First-principles data

Calculations on Ni3Mn3S8 in R-3m with r2SCAN + SOC yield a Mn orbital moment for magnetization along the c axis of 0.005 μ_B and a Mn orbital moment for magnetization along the a axis of 0.004 μ_B. Calculations on orthorhombic Lu₂CoB₆ in No. 55 with r2SCAN + SOC yield a Co orbital moment for magnetization along the a axis of 0.053 μ_B. Calculations on FeNi5Zn4 in P4/mmm with r2SCAN + SOC yield a Fe orbital moment for magnetization along the c axis of 0.057 μ_B and a Fe orbital moment for magnetization along the a axis of 0.047 μ_B. Calculations on tetragonal Ti₂CrAl in No. 123 with r2SCAN + SOC yield a Cr orbital moment for magnetization along the c axis of -0.004 μ_B and a Cr orbital moment for magnetization along the a axis of -0.005 μ_B. With r2SCAN + SOC, we obtain for Mn2TaTe6 in C2/m a m_orb(Mn) for M ∥ [−0.90 0 1] of 0.060 μ_B and a m_orb(Ta) for M ∥ [−0.90 0 1] of -0.032 μ_B. With r2SCAN + SOC, we obtain for FePt4ZnGa2 in P4/mmm a Fe orbital moment for magnetization along the c axis of 0.014 μ_B and a Fe orbital moment for magnetization along the a axis of 0.067 μ_B. Calculations on tetragonal Ti₂VIn in No. 123 with r2SCAN + SOC yield a Ti orbital moment for magnetization along the a axis of -0.008 μ_B. Calculations on tetragonal Ta₂WCo₉ in No. 123 with r2SCAN + SOC yield a Ta orbital moment for magnetization along the c axis of -0.006 μ_B, a W orbital moment for magnetization along the c axis of 0.006 μ_B, a Ta orbital moment for magnetization along the a axis of -0.007 μ_B and a W orbital moment for magnetization along the a axis of 0.007 μ_B. With r2SCAN + SOC, we obtain for tetragonal CrFe₈ in No. 139 a Cr orbital moment for magnetization along the c axis of -0.020 μ_B and a Cr orbital moment for magnetization along the a axis of -0.018 μ_B. Calculations on hexagonal Hf₂CrAl₃ in No. 194 with r2SCAN + SOC yield a Hf orbital moment for magnetization along the c axis of -0.057 μ_B and a Hf orbital moment for magnetization along the a axis of -0.049 μ_B. With r2SCAN + SOC, we obtain for rhombohedral SrCrF₆ in No. 148 a m_orb(Cr) for M ∥ [−0.46 1 0] of -0.042 μ_B. With r2SCAN + SOC, we obtain for monoclinic V₂RuRh₃ in No. 10 a m_orb(V) for M ∥ [−0.05 0 1] of -0.007 μ_B. With r2SCAN + SOC, we obtain for orthorhombic FePt₃ in No. 59 a Fe orbital moment for magnetization along the a axis of 0.091 μ_B and a Fe orbital moment for magnetization along the b axis of 0.084 μ_B. Calculations on triclinic Y₂MgCrO₆ in No. 2 with r2SCAN + SOC yield a m_orb(Cr) for M ∥ [1 0.99 0.62] of -0.038 μ_B and a m_orb(Cr) for M ∥ [1 −0.35 −0.30] of -0.037 μ_B. Calculations on rhombohedral MnSnS₂ in No. 166 with r2SCAN + SOC yield a Mn orbital moment for magnetization along the c axis of 0.002 μ_B and a Mn orbital moment for magnetization along the a axis of 0.002 μ_B. Calculations on rhombohedral TlFe(SO₄)₂ in No. 148 with r2SCAN + SOC yield a m_orb(Fe) for M ∥ [0.02 1 −0.01] of 0.015 μ_B and a m_orb(Fe) for M ∥ [1 0.46 −0.08] of 0.015 μ_B.